Relaxed structures from a DFT study of the aqueous equilibrium [Ge(H2O)4]²⁺ + C6H5O7³⁻ ⇌ [Ge(C6H5O7)]⁻ + 4 H2O; ligand, in any protonation state: citrate

They can include metastable forms and fragments. Learned potentials proposed many of the starting structures.

A dissolved species (6 C, 1 Ge, 5 H and 7 O atoms, charge -1, singlet), relaxed in B3LYP-D4 in a continuum of water:
19
pbc="F F F"
Ge 0.04 1.84 2.012
O 0.726 1.165 0.37
C 0.016 -0.012 -0.004
C 0.193 -0.26 -1.508
C -0.166 0.912 -2.402
O 0.106 2.123 -1.929
O -0.643 0.776 -3.517
C 0.553 -1.214 0.795
C 0.583 -1.082 2.314
O 0.409 0.086 2.872
O 0.806 -2.086 2.994
C -1.482 0.201 0.36
O -1.67 1.084 1.299
O -2.383 -0.436 -0.176
H -0.385 -1.136 -1.827
H 1.259 -0.477 -1.693
H 1.596 -1.387 0.482
H -0.01 -2.125 0.545
H 0.452 2.028 -0.988

A dissolved species (6 C, 1 Ge, 7 H and 8 O atoms, charge -1, singlet), relaxed in B3LYP-D4 in a continuum of water:
22
pbc="F F F"
Ge 2.398 1.023 0.388
O 1.08 -0.177 -0.359
C -0.267 0.24 -0.217
C -0.896 -0.29 1.112
C -0.422 -1.69 1.443
O -1.051 -2.694 1.133
O 0.719 -1.797 2.102
C -1.089 -0.259 -1.419
C -0.507 0.041 -2.786
O -1.198 0.282 -3.765
O 0.814 -0.018 -2.89
C -0.287 1.788 -0.101
O 0.85 2.305 0.258
O -1.313 2.439 -0.289
H -0.624 0.378 1.94
H -1.988 -0.299 1.015
H -2.109 0.141 -1.375
H -1.16 -1.358 -1.353
O 1.945 0.484 2.166
H 2.718 0.527 2.751
H 1.186 -0.163 -1.96
H 1.201 -0.903 2.204

A dissolved species (6 C, 1 Ge, 5 H and 7 O atoms, charge -1, singlet), relaxed in B3LYP-D4 in a continuum of water:
19
pbc="F F F"
Ge -0.66 -0.93 2.607
O -1.003 0.115 1.062
C 0.177 0.238 0.276
C 0.387 -1.048 -0.551
C 0.388 -2.373 0.207
O -0.013 -2.417 1.45
O 0.746 -3.394 -0.384
C 0.054 1.473 -0.628
C -1.221 1.541 -1.452
O -2.327 1.07 -0.89
O -1.261 2.048 -2.562
C 1.375 0.4 1.248
O 1.143 -0.075 2.44
O 2.443 0.893 0.9
H 1.324 -0.986 -1.122
H -0.429 -1.126 -1.29
H 0.052 2.377 0.005
H 0.911 1.545 -1.308
H -2.086 0.649 -0.008

A dissolved species (6 C, 1 Ge, 5 H and 7 O atoms, charge -1, singlet), relaxed in B3LYP-D4 in a continuum of water:
19
pbc="F F F"
Ge -1.499 -1.67 2.164
O -1.735 -0.418 0.788
C -0.489 0.034 0.297
C 0.104 -1.021 -0.663
C 0.227 -2.449 -0.14
O -0.354 -2.79 0.978
O 0.864 -3.27 -0.805
C -0.744 1.375 -0.426
C 0.348 1.952 -1.311
O 1.562 2.075 -0.803
O 0.118 2.338 -2.449
C 0.459 0.19 1.518
O 0.139 -0.521 2.54
O 1.463 0.92 1.482
H 1.099 -0.718 -1.021
H -0.552 -1.071 -1.548
H -1.628 1.233 -1.059
H -0.991 2.14 0.329
H 1.609 1.672 0.129

A dissolved species with 12 outer waters (6 C, 1 Ge, 29 H and 19 O atoms, charge -1, singlet), relaxed in B3LYP-D4 in a continuum of water:
55
pbc="F F F"
Ge 0.29 1.612 3.312
O 1.354 1.079 1.81
C 0.924 -0.191 1.321
C 1.401 -0.352 -0.13
C 0.943 0.749 -1.059
O 0.925 1.978 -0.565
O 0.624 0.55 -2.224
C 1.502 -1.313 2.199
C 1.257 -1.2 3.696
O 0.777 -0.099 4.206
O 1.554 -2.156 4.419
C -0.626 -0.226 1.415
O -1.127 0.622 2.26
O -1.299 -1.014 0.752
H 1.088 -1.318 -0.539
H 2.503 -0.328 -0.125
H 2.596 -1.321 2.067
H 1.133 -2.293 1.865
H 1.172 1.934 0.41
O -2.666 -1.193 -3.475
H -3.237 -1.437 -4.219
H -2.415 -0.244 -3.618
O -3.628 -0.747 -0.863
H -3.311 -1.024 -1.75
H -2.859 -0.853 -0.268
O -1.559 3.276 -5.489
H -1.635 2.629 -4.747
H -1.212 4.08 -5.077
O -0.079 -2.046 -3.094
H -1.02 -1.847 -3.315
H 0.271 -1.181 -2.79
O 1.399 -1.71 7.162
H 1.428 -1.839 6.186
H 0.909 -0.882 7.28
O -1.783 2.926 0.458
H -0.932 2.786 0.007
H -1.808 2.213 1.12
O -3.533 1.971 -1.473
H -2.962 2.36 -0.77
H -3.645 1.029 -1.2
O -1.797 1.398 -3.482
H -2.41 1.688 -2.753
H -0.935 1.24 -3.047
O -0.586 -3.377 -0.663
H -0.794 -2.597 -0.111
H -0.366 -2.98 -1.535
O 1.294 -2.916 -5.321
H 1.181 -2.235 -6
H 0.793 -2.575 -4.54
O 3.372 1.076 5.348
H 2.505 0.641 5.331
H 3.618 1.146 4.397
O 3.994 1.229 2.617
H 3.083 1.189 2.243
H 4.334 2.098 2.358

A dissolved species with 12 outer waters (6 C, 1 Ge, 31 H and 20 O atoms, charge -1, singlet), relaxed in B3LYP-D4 in a continuum of water:
58
pbc="F F F"
Ge -0.831 2.695 0.947
O 0.299 1.898 -0.383
C -0.305 0.739 -0.955
C 0.399 0.417 -2.279
C 0.395 1.548 -3.282
O 0.547 2.772 -2.789
O 0.295 1.381 -4.489
C -0.169 -0.452 0.005
C -0.724 -0.263 1.405
O -0.964 0.92 1.868
O -0.906 -1.272 2.11
C -1.816 1.04 -1.151
O -2.26 1.972 -0.372
O -2.515 0.41 -1.946
H -0.029 -0.476 -2.744
H 1.457 0.202 -2.052
H 0.903 -0.675 0.129
H -0.631 -1.347 -0.432
H 0.549 2.724 -1.783
O 1.466 2.685 2.521
H 1.732 3.574 2.799
H 2.121 2.412 1.828
O -0.047 -3.306 5.99
H 0.897 -3.457 5.837
H -0.232 -2.439 5.56
O -2.076 -2.03 -3.24
H -2.218 -1.188 -2.753
H -1.549 -1.762 -4.028
O -0.538 -3.741 -1.767
H 0.368 -3.572 -2.066
H -1.094 -3.099 -2.281
O -4.974 2.635 -0.311
H -5.04 3.32 0.371
H -4.02 2.4 -0.332
O -0.56 -0.869 4.763
H -1.258 -0.325 5.159
H -0.825 -1.001 3.817
O -0.269 -3.749 1.004
H -0.455 -3.693 0.038
H -0.571 -2.892 1.381
O 2.416 -3.228 1.075
H 2.719 -3.309 0.158
H 1.447 -3.441 1.04
O -0.508 -1.164 -5.38
H -1.004 -1.028 -6.202
H -0.213 -0.265 -5.111
O 1.85 0.423 4.128
H 0.986 0.031 4.384
H 1.636 1.26 3.661
O 3.161 -0.694 1.944
H 2.644 -0.428 2.741
H 2.819 -1.573 1.662
O -0.328 5.12 -4.229
H -0.097 5.876 -3.668
H -0.014 4.342 -3.73
O 2.915 1.606 0.477
H 2.989 0.717 0.906
H 2.031 1.616 0.05
